Relaxed structures from a DFT study of acetic acid adsorbed on Si(111), with one F on each top Si atom

They can include metastable forms and reference structures, such as a clean host or a free molecule. Learned potentials proposed many of the starting structures, and made any amorphous part.

A slab (C2F9H13O2Si54), relaxed in r2SCAN+rVV10 with the first 27 atoms held:
80
Lattice="11.531 0 0 -5.7655 9.9862 0 0 0 31" pbc="T T F"
H 1.922 1.11 5
H 5.766 1.11 5
H 9.609 1.11 5
H 0 4.438 5
H 3.844 4.438 5
H 7.687 4.438 5
H -1.922 7.767 5
H 1.922 7.767 5
H 5.766 7.767 5
Si 1.922 1.11 6.495
Si 5.766 1.11 6.495
Si 9.609 1.11 6.495
Si 0 4.438 6.495
Si 3.844 4.438 6.495
Si 7.687 4.438 6.495
Si -1.922 7.767 6.495
Si 1.922 7.767 6.495
Si 5.766 7.767 6.495
Si 0 0 7.28
Si 3.844 0 7.28
Si 7.687 0 7.28
Si -1.922 3.329 7.28
Si 1.922 3.329 7.28
Si 5.766 3.329 7.28
Si -3.844 6.657 7.28
Si 0 6.657 7.28
Si 3.844 6.657 7.28
Si 3.843 0 9.601
Si -1.921 3.328 9.629
Si 1.918 3.339 9.631
Si 5.77 3.338 9.629
Si 0.008 6.648 9.63
Si 7.681 6.65 9.629
Si 3.845 6.657 9.644
Si 1.933 9.984 9.63
Si 5.755 9.984 9.631
Si 0.001 2.218 10.415
Si 3.845 2.214 10.371
Si 7.688 2.218 10.412
Si -1.921 5.547 10.412
Si -3.839 8.878 10.371
Si -0.004 8.878 10.367
Si 5.764 5.549 10.456
Si 1.927 5.551 10.46
Si 3.844 8.87 10.459
Si 3.843 2.212 12.704
Si -3.838 8.88 12.704
Si -0.006 8.879 12.698
Si 0.004 2.217 12.773
Si 7.685 2.216 12.768
Si -1.92 5.551 12.768
Si 1.934 5.553 12.84
Si 5.755 5.553 12.833
Si 3.845 8.864 12.839
Si 1.938 1.1 13.491
Si 5.752 1.1 13.485
Si 9.61 1.115 13.536
Si -0.004 4.435 13.536
Si 7.693 4.434 13.527
Si -1.921 7.783 13.486
Si 3.847 4.386 13.56
Si 1.878 7.792 13.559
Si 5.812 7.789 13.559
F 1.964 1.085 15.096
F 5.733 1.081 15.092
F 9.602 1.138 15.145
F 3.839 4.035 15.133
F -0.029 4.43 15.145
F 7.709 4.425 15.139
F -1.913 7.809 15.092
F 1.511 8.002 15.134
F 6.113 7.973 15.132
O 3.818 6.673 15.199
H 5.781 5.532 16.421
C 3.938 6.6 16.419
H 2.334 7.515 16.691
C 5.072 5.951 17.127
O 3.034 7.114 17.238
H 4.684 5.168 17.779
H 5.567 6.691 17.759

A slab (C2F9H13O2Si54), relaxed in r2SCAN+rVV10 with the first 27 atoms held:
80
Lattice="11.531 0 0 -5.7655 9.9862 0 0 0 31" pbc="T T F"
H 1.922 1.11 5
H 5.766 1.11 5
H 9.609 1.11 5
H 0 4.438 5
H 3.844 4.438 5
H 7.687 4.438 5
H -1.922 7.767 5
H 1.922 7.767 5
H 5.766 7.767 5
Si 1.922 1.11 6.495
Si 5.766 1.11 6.495
Si 9.609 1.11 6.495
Si 0 4.438 6.495
Si 3.844 4.438 6.495
Si 7.687 4.438 6.495
Si -1.922 7.767 6.495
Si 1.922 7.767 6.495
Si 5.766 7.767 6.495
Si 0 0 7.28
Si 3.844 0 7.28
Si 7.687 0 7.28
Si -1.922 3.329 7.28
Si 1.922 3.329 7.28
Si 5.766 3.329 7.28
Si -3.844 6.657 7.28
Si 0 6.657 7.28
Si 3.844 6.657 7.28
Si 0 -0.001 9.629
Si 3.84 0.009 9.629
Si 7.692 0.011 9.632
Si 1.929 3.321 9.629
Si 5.766 3.328 9.645
Si 9.602 3.32 9.63
Si 0.002 6.658 9.602
Si 3.856 6.655 9.632
Si 7.677 6.655 9.63
Si 0.001 2.219 10.412
Si 1.919 5.55 10.372
Si -1.916 5.55 10.367
Si -3.843 8.876 10.412
Si 0.001 8.872 10.372
Si 3.844 8.876 10.416
Si 3.848 2.22 10.455
Si 7.684 2.223 10.461
Si 5.768 5.542 10.46
Si -1.917 5.55 12.698
Si 1.916 5.552 12.705
Si 0.001 8.87 12.705
Si -0.001 2.222 12.768
Si 3.854 2.225 12.831
Si 7.675 2.224 12.842
Si 5.765 5.534 12.841
Si -3.841 8.873 12.768
Si 3.841 8.874 12.774
Si 1.918 1.106 13.527
Si 9.615 1.107 13.537
Si -0.001 4.455 13.486
Si -1.907 7.756 13.486
Si 1.907 7.758 13.491
Si 5.767 7.772 13.537
Si 5.763 1.058 13.561
Si 3.798 4.461 13.56
Si 7.732 4.462 13.56
F 5.767 0.707 15.134
F 1.904 1.097 15.139
F 9.641 1.101 15.146
F -0.007 4.48 15.092
F 3.496 4.64 15.133
F 8.103 4.673 15.134
F -1.888 7.738 15.093
F 1.882 7.742 15.096
F 5.776 7.796 15.145
O 5.797 3.345 15.198
H 3.835 2.2 16.419
C 5.675 3.274 16.418
H 7.281 4.183 16.692
C 4.535 2.633 17.125
O 6.581 3.782 17.239
H 4.031 3.381 17.738
H 4.918 1.862 17.795

A slab (C2F9H13O2Si54), relaxed in r2SCAN+rVV10 with the first 27 atoms held:
80
Lattice="11.531 0 0 -5.7655 9.9862 0 0 0 31" pbc="T T F"
H 1.922 1.11 5
H 5.766 1.11 5
H 9.609 1.11 5
H 0 4.438 5
H 3.844 4.438 5
H 7.687 4.438 5
H -1.922 7.767 5
H 1.922 7.767 5
H 5.766 7.767 5
Si 1.922 1.11 6.495
Si 5.766 1.11 6.495
Si 9.609 1.11 6.495
Si 0 4.438 6.495
Si 3.844 4.438 6.495
Si 7.687 4.438 6.495
Si -1.922 7.767 6.495
Si 1.922 7.767 6.495
Si 5.766 7.767 6.495
Si 0 0 7.28
Si 3.844 0 7.28
Si 7.687 0 7.28
Si -1.922 3.329 7.28
Si 1.922 3.329 7.28
Si 5.766 3.329 7.28
Si -3.844 6.657 7.28
Si 0 6.657 7.28
Si 3.844 6.657 7.28
Si 3.846 0 9.602
Si -1.922 3.328 9.629
Si 1.919 3.338 9.629
Si 5.77 3.339 9.632
Si 0.007 6.649 9.629
Si 7.681 6.649 9.63
Si 3.844 6.657 9.645
Si 1.934 9.984 9.632
Si 5.755 9.984 9.63
Si 0.001 2.218 10.412
Si 3.845 2.214 10.372
Si 7.688 2.218 10.416
Si -1.921 5.547 10.412
Si -3.838 8.879 10.367
Si -0.003 8.878 10.372
Si 1.926 5.549 10.455
Si 5.762 5.551 10.46
Si 3.846 8.87 10.461
Si 3.845 2.211 12.705
Si -3.838 8.878 12.698
Si -0.005 8.88 12.704
Si 0.003 2.216 12.768
Si 7.685 2.217 12.774
Si -1.922 5.551 12.768
Si 1.933 5.554 12.832
Si 5.754 5.553 12.841
Si 3.843 8.863 12.842
Si 1.937 1.099 13.486
Si 5.752 1.099 13.491
Si 9.612 1.114 13.537
Si -0.003 4.435 13.527
Si 7.694 4.435 13.537
Si -1.922 7.783 13.486
Si 3.841 4.386 13.559
Si 1.877 7.789 13.562
Si 5.811 7.791 13.56
F 1.956 1.081 15.092
F 5.726 1.084 15.096
F 9.62 1.14 15.145
F 3.846 4.039 15.133
F -0.017 4.425 15.139
F 7.719 4.431 15.146
F -1.928 7.809 15.092
F 1.571 7.971 15.134
F 6.183 7.999 15.134
O 3.871 6.682 15.2
H 1.916 5.526 16.422
C 3.761 6.59 16.419
H 5.391 7.458 16.691
C 2.611 5.97 17.128
O 4.69 7.059 17.239
H 2.102 6.739 17.711
H 2.978 5.216 17.824

A slab (C2F9H13O2Si54), relaxed in r2SCAN+rVV10 with the first 27 atoms held:
80
Lattice="11.531 0 0 -5.7655 9.9862 0 0 0 31" pbc="T T F"
H 1.922 1.11 5
H 5.766 1.11 5
H 9.609 1.11 5
H 0 4.438 5
H 3.844 4.438 5
H 7.687 4.438 5
H -1.922 7.767 5
H 1.922 7.767 5
H 5.766 7.767 5
Si 1.922 1.11 6.495
Si 5.766 1.11 6.495
Si 9.609 1.11 6.495
Si 0 4.438 6.495
Si 3.844 4.438 6.495
Si 7.687 4.438 6.495
Si -1.922 7.767 6.495
Si 1.922 7.767 6.495
Si 5.766 7.767 6.495
Si 0 0 7.28
Si 3.844 0 7.28
Si 7.687 0 7.28
Si -1.922 3.329 7.28
Si 1.922 3.329 7.28
Si 5.766 3.329 7.28
Si -3.844 6.657 7.28
Si 0 6.657 7.28
Si 3.844 6.657 7.28
Si 0.003 0.001 9.602
Si -1.925 3.338 9.629
Si 1.927 3.34 9.632
Si 5.766 3.328 9.629
Si -3.837 6.65 9.629
Si 3.838 6.649 9.63
Si 0.001 6.657 9.645
Si -1.909 9.984 9.632
Si 1.911 9.984 9.63
Si 0.001 2.214 10.371
Si 3.845 2.219 10.416
Si 7.689 2.219 10.412
Si 5.767 5.548 10.413
Si -3.846 8.879 10.372
Si 3.85 8.879 10.366
Si -1.918 5.549 10.455
Si 1.919 5.552 10.46
Si 0.003 8.87 10.461
Si 0.002 2.212 12.704
Si -3.847 8.88 12.705
Si 3.85 8.88 12.697
Si 3.842 2.217 12.774
Si 7.691 2.216 12.768
Si -1.91 5.555 12.831
Si 1.912 5.554 12.841
Si 5.766 5.551 12.769
Si 0 8.863 12.842
Si 1.909 1.1 13.491
Si 5.768 1.115 13.537
Si 9.626 1.099 13.486
Si 3.851 4.436 13.537
Si 7.685 4.436 13.528
Si 5.766 7.784 13.486
Si -0.001 4.386 13.558
Si -1.966 7.789 13.563
Si 1.968 7.792 13.559
F 1.882 1.086 15.096
F 5.777 1.139 15.146
F 9.645 1.081 15.092
F 0.002 4.042 15.133
F 3.875 4.431 15.146
F 7.672 4.428 15.14
F 5.759 7.81 15.092
F -2.271 7.969 15.135
F 2.344 8.005 15.133
O 0.033 6.686 15.204
H -1.918 5.535 16.437
C -0.075 6.604 16.424
H 1.546 7.489 16.69
C -1.217 5.973 17.138
O 0.847 7.09 17.24
H -1.72 6.733 17.738
H -0.837 5.212 17.82
